Crystal & Symmetry & System & Theory & Remark & Result \\
\hline
rutile tin(IV) oxide & - & Ge$_{Sn}$, atoms exchanged with reservoirs of the pure elements & r2SCAN with HSE06 band edges & not checked against measurements & formation energy with the Fermi level at midgap 0.69 eV; equilibrium charge state for a mid-gap Fermi level 0.00 e \\
gas-phase reaction In(MeCp)3 → In(MeCp)2 + MeCp & - & - & a collision-limit estimate on CCSD(T)//PBE0-D3(BJ) & not checked against measurements; a species has a lower, rearranged form & common logarithm of an upper bound on the high-pressure-limit rate constant in s⁻¹ at 200 °C -1.2; common logarithm of an upper bound on the high-pressure-limit rate constant in s⁻¹ at 300 °C 2.8; common logarithm of an upper bound on the high-pressure-limit rate constant in s⁻¹ at 400 °C 5.6 \\
an O vacancy near the interface of Al2O3 on Si(001) & - & 3.8 Å into the amorphous Al2O3 from interface 2, the lower (001) face of Si against Al2O3, at a site bonded to 3 Al & DFT-r2SCAN & one site in one model; includes a wider rearrangement of the stack; not converged with the cell's size; an unsure charge correction; a lower structure may be missing; the same calculation in HSE06 missed its lab check & +2/0 trap level above the silicon valence band edge 0.20 eV \\
4H-SiC & P63mc & interstitial B, 4H polytype, charge +2, spin 1/2, about C3v symmetry, nucleus: C with 4 Si at 1.87 to 1.90 Å, 4.49 Å from the atom with the most spin, mean of 3 alike & DFT-HSE06 & - & isotropic ¹³C hyperfine coupling constant 10.4 MHz; dipolar part of the ¹³C hyperfine interaction, (A∥ − A$_{iso}$)/2 1.01 MHz; N↑ − N↓ in the atom's Voronoi cell 0.011 electrons; s contribution to the site's PAW-sphere spin magnetisation 0.002 electrons; atomic p spin population ρ$_p$ (PAW sphere) 0.005 electrons \\
cubic scandium sesquioxide & Ia-3, cubic & V$_{O}$–V$_{Sc}$, most stable configuration of each charge state & DFT-r2SCAN & not checked against measurements & relaxation volume in charge state -3 with the Fermi level at the valence band maximum 8.8 Å^3; relaxation volume for q = -3, E$_F$ at the CBM 4.8 Å^3; biaxial strain coefficient of the defect formation energy ((001) plane, tensile positive), lowest value over all orientations, charge state -3, Fermi energy at the valence-band edge -118 meV/%; largest (most positive) strain derivative of the formation energy among defect orientations, (001) biaxial tension, charge state -3, Fermi level at the valence band maximum -100 meV/%; strain derivative of the defect formation energy for uniaxial stress along [110] (tensile strain positive), charge state -3, E$_F$ at the VBM, minimum over defect orientations -77 meV/%; max. dE_f/dε over orientations (uniaxial stress ∥ [110], tensile ε > 0, q = -3, E$_F$ = E$_{VBM}$) -8 meV/% \\
a free-standing (100) film of 7 cation layers cut from monoclinic (P21/c) HfO2 & - & bare & r2SCAN+rVV10 & not checked against measurements & mean QTAIM charge of the cations in cation plane 1 from the surface with the higher vacuum level 2.57 e; mean QTAIM charge of the cations in cation plane 2 from the surface with the higher vacuum level 2.64 e; mean QTAIM charge of the cations in cation plane 3 from the surface with the higher vacuum level 2.65 e; mean QTAIM charge of the cations in cation plane 4 from the surface with the higher vacuum level 2.65 e; mean QTAIM charge of the cations in cation plane 5 from the surface with the higher vacuum level 2.65 e; mean QTAIM charge of the cations in cation plane 6 from the surface with the higher vacuum level 2.63 e \\
In-Ga-Zn oxide (amorphous, 1:1:2 metal atomic ratio) & - & O atom (bonded to 1 In, 1 Ga and 2 Zn; 2.92 Å from the defect) at an O vacancy (charge +2; the missing O was bonded to 1 Ga and 2 Zn; nearest metals Zn at 1.9 Å, Zn at 2.1 Å, Ga at 2.6 Å, Ga at 3.1 Å and Zn at 3.2 Å) & HSE06 on r2SCAN geometries & such values missed their lab check; a learned potential made the glass & C_Q (e²qQ/h) of ¹⁷O -3.75 MHz \\
beta-Si3N4 & P63/m & Ce on Si's site & r2SCAN with HSE06 band edges & not checked against measurements & E$_{ZPL}$ (hole capture, initial charge -1) 3.35 eV; reorganisation energy λ for hole capture by a centre of charge -1 0.61 eV; average phonon energy ⟨ħω⟩ for hole trapping at a defect of charge -1 104 meV; S (Huang–Rhys, lower bound) for h⁺ capture at q = -1 5.8; classical barrier ΔE$_b$ for non-radiative hole capture in the -1 charge state 3.10 eV; photoluminescence linewidth at 300 K for recombination of a valence-band hole with the defect in charge state -1 0.60 eV \\
Bi on S's site in free-standing monolayer 1T-HfS2 & - & - & dielectric-dependent range-separated hybrid r2SCAN & such values missed their lab check & ε(0/-) − E$_v$ 2.13 eV; E$_c$ − ε(0/-) 0.92 eV; position of the 0/-1 defect transition level relative to E$_{vac}$ -5.36 eV \\
gaseous TiBr3 & - & name: titanium tribromide & CCSD(T)//ωB97X-D3(BJ) & not checked against measurements & electron affinity at the fixed neutral geometry 1.80 eV; AEA 2.19 eV; vertical detachment energy (VDE) of the anion 2.65 eV \\
CoSi$_2$(111) (bare, Si-Co-Si termination) & - & C atom (bonded to 2 H, N and C; one of 4 alike) of intact adsorbed Hf(NEtMe)4, at a coverage of 0.91/nm² & RPBE ΔSCF on r2SCAN+rVV10 geometries & its lab check passed, but had no case like this; the hole is probably overscreened in this small cell; a charge-transfer final state, so the main line may lie higher & Fermi-referenced C 1s XPS binding energy calibrated to a single measured peak 286.32 eV \\
Al–Mn pair (neutral atoms, isolated) & - & lowest-energy state found, with respect to the isolated atoms & scalar-relativistic MP2 & not checked against measurements & interaction energy at a separation of 0.45 Å 907.8 eV; interaction energy at a separation of 0.5 Å 669.9 eV; interaction energy at a separation of 0.6 Å 391.1 eV; interaction energy at a separation of 0.7 Å 245.5 eV; interaction energy at a separation of 0.9 Å 98.17 eV; interaction energy at a separation of 1 Å 60.69 eV \\
zinc blende GeSi & - & Ru$_{Si}$, ordered model, charge q = 0, n$_{def}$ = 1×10²⁰ cm⁻³ & r2SCAN + T-matrix and Boltzmann transport & this method missed its lab check; the real, disordered material conducts heat much less well & average phonon-defect relaxation rate 1/τ at 0.5 THz, force-constant change only 0.0032 ns⁻¹; average phonon-defect relaxation rate 1/τ at 1 THz, force-constant change only 0.051 ns⁻¹; average phonon-defect relaxation rate 1/τ at 1.5 THz, force-constant change only 0.28 ns⁻¹; average phonon-defect relaxation rate 1/τ at 2 THz, force-constant change only 1.2 ns⁻¹; average phonon-defect relaxation rate 1/τ at 3 THz, force-constant change only 46 ns⁻¹; average phonon-defect relaxation rate 1/τ at 4 THz, force-constant change only 43 ns⁻¹ \\
O-vacancy defect near the interface of an amorphous SiO$_2$ film on amorphous InGaZnO$_4$ (model #2) & - & at a depth of 4.2 Å in amorphous InGaZnO$_4$ from interface 1, 3-fold coordinated by Ga & DFT-HSE06 & one site in one model; this method missed its lab check & isotropic Ga-69 hyperfine coupling constant of the atom with the largest spin density, charge state +1 1796.9 MHz \\
titanium trialuminide & I4/mmm, tetragonal & Al$_{i}$, Al-Al dumbbell on the Al site, approximately along ⟨001⟩, D0_22 structure & RPBE + dilute-defect thermodynamics with r2SCAN vibrations & not checked against measurements & log10 of the equilibrium defect concentration per lattice site at 400 °C in the stoichiometric crystal -15.1; log₁₀ of the thermal-equilibrium defect concentration per lattice site at 400 °C for an 0.2 at.% Al excess -13.6; log₁₀ of the thermal-equilibrium defect concentration per lattice site at 400 °C for an 0.2 at.% Ti excess -16.7 \\
gaseous Ni(PF3)3 & - & name: tris(trifluorophosphine)nickel & ωB97M-V without VV10//ωB97X-D3(BJ) & - & dipole moment 0.07 D \\